Formula	System	Functional	Remark	²⁷Al isotropic hyperfine coupling constant [MHz]	²⁷Al anisotropic hyperfine constant b (A∥ = a + 2b) [MHz]
aluminum nitride AlN	B-H pair (B<sub>Al</sub>–H<sub>i</sub>), charge 0, spin 1/2, about Cs symmetry, nucleus: Al with 4 N at 1.87 to 1.90 Å, 4.78 Å from the atom with the most spin, mean of 2 alike	r2SCAN on HSE06 geometries	this charge is never the stable one; the isotropic part lacks core polarization	14.9	0.84